First-principles data

With r2SCAN ΔSCF, we obtain for an added O atom (bonded to 2 Ti at 1.99 to 2.00 Å and 2 Zr at 2.20 to 2.67 Å; 1.9 Å into the amorphous ZrO2 from the electrode's outer plane) at interstitial O (1.9 Å into the amorphous ZrO2 from the electrode's outer plane) in a stack of amorphous ZrO2 film with TiN(001) top and bottom electrodes and 5.2 × 10¹⁴ cm⁻² of extra oxygen (remark: atoms' shifts narrowly missed their lab check; one small model of the interface; includes a wider rearrangement of the stack; the oxide's binding energies are probably too high) an O 1s core-electron binding energy (CEBE) from the Fermi level, with one-line calibration to experiment of 529.64 eV.
Calculations on the reaction ZnI* → Zn* + I* on Mo(110) with rev-vdW-DF2 (remark: this method missed its lab check; a bond is so stretched that an adsorbate may be little more than its pieces; the path may rise further; the barrier may be far too high, as the path may not begin at the reactant's lowest pose; the path may not begin at the reactant's pose; only an estimate, as no saddle converged) yield an intrinsic activation energy of the surface step, from the adsorbed reactant of 0.95 eV.
Calculations on bis(ethylcyclopentadienyl)ruthenium adsorbed on a full inhibitor layer of bis(dimethylamino)dimethylsilane (bound by SiMe2(NMe2)2 + H* → SiC4H12N* + C2H7N; 2.0 per nm²), less one molecule per cell, on OH/NH-covered β-Si3N4(0001), with 6.0 OH nm⁻² and 6.0 NH nm⁻² (1.50 nm² slab cell, gas phase at 10 Pa) with transition-state theory on optB88-vdW//r2SCAN+rVV10 (remark: not checked against measurements; the slab has a lower form; with estimated vibrations) yield a log10 θ_eq of the intact molecule at 250 °C, neglecting reactions of -1.5.
Calculations on gaseous SiCl(NMe2)2⁻ (singlet, anion of: chlorobis(dimethylamido)silicon) with ωB97X-D3(BJ) yield a Si–Cl separation of 2.300 Å, a minimum center–ligand bond length r(Si–N) of 1.781 Å, a maximum centre-to-ligand Si–N distance of 1.823 Å, a narrowest Cl–Si–N angle of 95 degrees, a ∠(Cl–Si–N)_max of 99 degrees and a nitrogen–silicon–nitrogen angle of 97 degrees.
With PBE0-D3(BJ)//ωB97X-D3(BJ), we obtain for gaseous WCl4 (remark: the singlet is spin-contaminated, so the true gap may be twice this; strong spin-orbit coupling is left out) a ΔE(triplet → singlet) of 33.1 kJ mol⁻¹.
With PBE0-D3(BJ), we obtain for the gas-phase reaction AlI → Al + I an Al-I bond distance to the departing ligand in the reactant complex of 2.556 Å, a total Mayer-Wiberg bond order to the leaving ligand of 1.24, a relaxed stretching force constant of the bond being broken of 127 N/m, a total Bader charge of the departing ligand in the reactant complex of -0.77 e and an electronic dissociation energy to unrelaxed fragments of 384 kJ mol⁻¹.
Calculations on SiMe3(OMe) adsorbed on dried amorphous SiO2, with strained, exposed Si and 1.4 free OH per nm² (associative (non-dissociative) adsorption at 0.69 nm⁻²) with r2SCAN+rVV10 (remark: one small patch, and a learned potential made the glass; the surface is metastable, as it has a lower form) yield a shortest adsorbate–surface O–Si distance of 1.81 Å, a largest change in Si-O bond length on adsorption of 0.098 Å, a largest change in C-O bond length on adsorption of 0.055 Å and a largest change in Si-C bond length on adsorption of -0.019 Å.
With harmonic transition-state theory on rev-vdW-DF2, we obtain for CH4(ads) → CH3(ads) + H(ads) on the Pt(111) surface (remark: this method missed its lab check on barriers) a log10 k_fwd (s⁻¹) at 200 °C of 5.4, a log10 k_fwd (s⁻¹) at 300 °C of 6.4, a log10 k_fwd (s⁻¹) at 400 °C of 7.1, a log10 k_b (s⁻¹ per site, unit coverages) at 300 °C of 6.3 and a log10 of the reactive sticking coefficient at 300 °C of -5.1.
Calculations on a tetragonal P4mm PbTiO3(001) ferroelectric capacitor with Cr(001) electrodes under short-circuit boundary conditions (17 cation planes thick, ending in TiO2, bcc Cr strained to fit the film, abrupt single-domain model, at the interface that the polarization points toward) with r2SCAN+rVV10 (remark: not checked against measurements) yield an areal density of O(film)–Cr(electrode) contacts of 13.3 per nm², a smallest interatomic separation between film-side O and electrode-side Cr of 1.94 Å, an average O(film)–Cr(electrode) contact distance of 1.94 Å, an areal density of Ti(film)–Cr(electrode) contacts of 33.2 per nm², a smallest interatomic separation between film-side Ti and electrode-side Cr of 2.63 Å and an average Ti(film)–Cr(electrode) contact distance of 2.72 Å.
Calculations on gaseous SnF3 (name: tin trifluoride) with r2SCAN-D4//ωB97X-D3(BJ) (remark: not checked against measurements) yield a VIE of 11.12 eV, an AIE of 10.21 eV, an electron affinity (vertical) of 3.33 eV, an adiabatic electron affinity E_ea of 3.97 eV and a vertical detachment energy of the anion of 4.35 eV.
Calculations on a substitutional indium impurity at the aluminum site in zinc-blende AlP (charge-neutral) with PBEsol (partly with r2SCAN force constants) + T-matrix (remark: not checked against measurements) yield a frequency of resonant phonon scattering of 2.2 THz.
With rev-vdW-DF2, we obtain for Al(CH3CH(CH2)CH3)(Me-amd) adsorbed on Al/Ir-terminated IrAl(110) (Me-amd: N,N'-dimethylacetamidinate) (remark: this method missed its lab check) a formation energy w.r.t. Al(s) + CH4(g) + NH3(g) + H2(g) of 3.45 eV.
With HSE06 on r2SCAN geometries, we obtain for an O atom (bonded to 2 In and 1 Ga; 3.19 Å from the defect) at an O vacancy holding one H (charge -1; as H on metal; the missing O was bonded to 2 In, 1 Ga and 1 Zn; nearest metals In at 1.5 Å, In at 1.8 Å, In at 2.6 Å, In at 2.8 Å and Ga at 3.4 Å) in amorphous phase of In-Ga-Zn-O with 2:3:1 cation stoichiometry (remark: such values missed their lab check; a learned potential made the glass; metals trap two of the electrons, and in HSE06 such forms are almost never as stable as charge +1) a ¹⁷O QCC (C_Q) of 6.11 MHz.
With ωB97M-V//r2SCAN+rVV10, we obtain for the reaction Ru(tmm)(CO)3 → Ru(tmm)(CO)2* + CO (Ru(tmm)(CO)3 = tricarbonyl(trimethylenemethane)ruthenium) on amorphous InGaZnO4 with 6.9×10¹⁴ OH/cm² (supercell area of 1.16 nm²) (remark: not checked against measurements; one patch of a glass that a learned potential made; the slab has a lower form) an energy change of reaction from isolated reactants to adsorbed products of 0.08 eV, a ΔE_rxn (separated reactants → separated products) of 0.23 eV and a desorption energy of the gaseous by-product of 0.15 eV.
With r2SCAN+rVV10, we obtain for an inhibitor layer of butylsilane (bound by SiH3(nBu) → SiC4H10* + H2) on bare Ru(0001) (1.57 nm² cell) (remark: this method missed its lab check on layers' densities and losses; some protons have moved) a maximum coverage before sites run out or added molecules gain over 2.0 eV less than the first of 6.3 molecules per nm².
With PBE0-D3(BJ), we obtain for the gas-phase reaction [B(OiPr)3]2 → 2 B(OiPr)3 (remark: not checked against measurements; the dimer is a loose pair) an enthalpy change of dissociation at 298 K of 29.0 kJ mol⁻¹ and a ΔS(298 K, 1 bar) for the reaction of 193 J/(mol K).